First-principles data

One He atom in amorphous phase of Si₂N₂O (most favorable site in one cell, center to nearest glass atom 2.75 Å before insertion, shortest contact after insertion 2.76 Å for He–O) was studied in PBE0-D3(BJ) on r2SCAN+rVV10 geometries (remark: not checked against measurements; a learned potential made the glass), where its solution energy (from the free gas, negative if bound) equals -0.02 eV.
Within HSE06 on r2SCAN geometries, an O atom (bonded to 2 Ga and 1 Zn; 3.67 Å from the defect) at an O vacancy (charge 0; the missing O was bonded to 3 Ga; nearest metals Ga at 1.5 Å, Ga at 1.6 Å, Ga at 2.2 Å, Ga at 3.4 Å and Ga at 3.7 Å) in a-Ga-Zn-O (cation ratio Ga:Zn = 5:1) (remark: such values missed their lab check; a learned potential made the glass) is found to have a quadrupole coupling C_Q of ¹⁷O of 6.10 MHz.
Within r2SCAN-D4//ωB97X-D3(BJ), the gas-phase dissociation Sn(tBu)(NMe2)2 → Sn(NMe2)2 + tBu (remark: not checked against measurements) is found to have a bond dissociation energy at 0 K of 0.47 eV.
Within a mean-field microkinetic model on rev-vdW-DF2 (worse than guessing on published processes), the NbSi₂ film grown by thermal ALD from successive NbI₅, Si₂Cl₆ and H₂ exposures, in that order, on Si-terminated NbSi₂(101̄2) (doses: 10 Pa for 2 s then 100 Pa for 10 s then 100 Pa for 10 s, with 5 s purges) (remark: this model missed its lab check; saturation is unsure, as dense layers rebuild the surface; no growth of NbSi2; that may be false, as this functional puts deposition too far uphill; not yet steady; the outcome rests on a by-product's vapour pressure, which is very unsure) is found to have a net Nb growth per cycle (100 °C) of -0.074 atoms/nm² and a net Si growth per cycle (100 °C) of -0.15 atoms/nm².
Within HSE06 on r2SCAN geometries, an O atom (bonded to 1 Ga and 3 Zn; to 1 Ga and 2 Zn without the defect; 3.07 Å from the defect) at an O vacancy (charge +2; the missing O was bonded to 2 Ga and 2 Zn; nearest metals Ga at 2.1 Å, Zn at 2.4 Å, Zn at 2.8 Å, Ga at 3.0 Å and Zn at 3.4 Å) in amorphous Ga-Zn oxide (Ga:Zn = 1:2) (remark: such values missed their lab check; a learned potential made the glass; includes a lasting rearrangement of the glass) is found to have a quadrupole coupling C_Q of ¹⁷O of 1.49 MHz.
AlH₃ adsorbed on the Mo(110) surface was studied in detailed balance with unit sticking on r2SCAN+rVV10//rev-vdW-DF2 (remark: the same calculation in rev-vdW-DF2 missed its lab check on binding energies; some starts fell apart, so it may be short-lived), where its log10 of the desorption rate constant in s⁻¹ (200 °C) equals -20.7, its log10 of the desorption rate constant in s⁻¹ (300 °C) equals -14.3 and its log10 of the desorption rate constant in s⁻¹ (400 °C) equals -9.9.
Within r2SCAN-D4//PBE0-D3(BJ), the gas-phase reaction IrI3 → IrI2 + I (remark: not checked against measurements; a ground state's spin is unsure; spin-orbit coupling is treated only roughly) is found to have a reaction enthalpy at 298 K of 180.7 kJ/mol.
A Ga atom (bonded to 4 O; 3.82 Å from the defect) at an O vacancy (charge +2; the missing O was bonded to 1 In, 1 Ga and 1 Zn; nearest metals Zn at 2.3 Å, Zn at 2.8 Å, Ga at 3.0 Å, Ga at 3.0 Å and In at 3.2 Å) in amorphous InGaZnO4 (cooled at 3 K/ps) was studied in DFT-r2SCAN (remark: such values missed their lab check; a learned potential made the glass), where its quadrupole coupling C_Q of ⁷¹Ga equals -16.1 MHz and its field-gradient asymmetry η equals 0.65.
Within DFT-HSE06, the cobalt interstitial in m-hafnium oxide (charge +2, spin 1/2, about Ci symmetry, nucleus: Hf with 7 O at 2.02 to 2.27 Å, 3.29 Å from the atom with the most spin, mean of 2 alike) is found to have a net spin on the atom (in its Voronoi cell) of 0.000 electrons.
an additional indium atom in an amorphous SiOCN matrix containing 11% hydrogen (for q = +3, averaged over cells with only the lowest-energy site of each counted) was studied in DFT-r2SCAN (remark: the glass is a bond-switching model), where its Bader charge of In equals 1.74 e and its net spin moment equals 0 μB.
A substitutional oxygen impurity at the nitrogen site in beta-silicon nitride (on N bonded to 3 Si at 1.73 Å on average, magnetization 1 μB per cell at charge 0 and 0 μB per cell at charge -1) was studied in DFT-HSE06 (remark: one charge is never the lowest (negative U); such barriers missed their lab check, and real ones can be far lower), where its classical capture barrier from the configuration-coordinate curves (electron capture at charge 0) equals 0.12 eV, its Marcus capture barrier (electron capture at charge 0) equals 0.11 eV, its classical capture barrier from the configuration-coordinate curves (hole capture at charge -1) equals 1.68 eV and its Marcus capture barrier (hole capture at charge -1) equals 1.20 eV.
Within rev-vdW-DF2, RuCp2 adsorbed on Ru(0001) precovered with 7.5 NH per nm² (cell cross-section 1.59 nm^2) is found to have a longest Ru-C bond length within the adsorbate of 2.22 Å and a longest C-C bond length within the adsorbate of 1.44 Å.